According to r²SCAN, ZrTi4Co (space group C2/m) has an average spin moment per Co atom including induced moments of 0.92 μB.

According to r²SCAN, potassium dithioferrate (space group C2/c) has an average spin moment per Fe atom including induced moments of 4.1 μB.

At the r²SCAN level, Sr2YPtO6 (space group Fm-3m) shows an average spin moment per Pt atom including induced moments of 0.93 μB.

At the r²SCAN level, Sr2AlRhO6 (space group Fm-3m) (remark: With all its spins parallel, the crystal lies 13 meV per spin above this order in r2SCAN, which is far more than in the model. So its spins don't follow the model, and none of these values can be relied on) shows an average spin moment per Rh atom including induced moments of 1.72 μB.

At the r²SCAN level, iron oxyfluoride (space group Pmmn) shows an average spin moment per Fe atom including induced moments of 4.78 μB.

According to r²SCAN, YHfIrO6 (space group P-31c) has an average spin moment per Ir atom including induced moments of 1.93 μB.

According to r²SCAN, La2CoNi3 (space group R-3m) (remark: With all its spins parallel, the crystal lies 32 meV per spin above this order in r2SCAN, which is far more than in the model. So its spins don't follow the model, and none of these values can be relied on) has an average spin moment per Co atom including induced moments of 0.99 μB.

At the r²SCAN+U level, ZrV(PO4)2 (space group C2/m) shows an average spin moment per V atom including induced moments of 3 μB.

According to r²SCAN, MgAuF6 (space group R-3) has an average spin moment per Au atom including induced moments of 1 μB.

According to r²SCAN, Zr2Co2Ga (space group Immm) has an average spin moment per Co atom including induced moments of 0.78 μB.

According to r²SCAN, FeNi4Al5 (space group P4/mmm) (remark: With all its spins parallel, the crystal lies 18 meV per spin above this order in r2SCAN, which is far less than in the model. So its spins don't follow the model, and none of these values can be relied on) has an average spin moment per Fe atom including induced moments of 2.19 μB.

At the r²SCAN level, Sr2CoCuN (space group P4/mmm) shows an average spin moment per Co atom including induced moments of 0.78 μB.

According to r²SCAN+U+rVV10, Ti2I3Br3 (space group P-62m) has an average spin moment per Ti atom including induced moments of 1 μB.

At the r²SCAN level, AgZnPdF6 (space group C2/c) (remark: Some of its fitted couplings may be false, so none of these values can be relied on) shows an average spin moment per Pd atom including induced moments of 1 μB.

According to r²SCAN, CaNiAs (space group P63/mmc) has an average spin moment per Ni atom including induced moments of 0.22 μB.

According to r²SCAN+U, Ba2Nb3WO12 (space group R-3m) has an average spin moment per W atom including induced moments of 1 μB.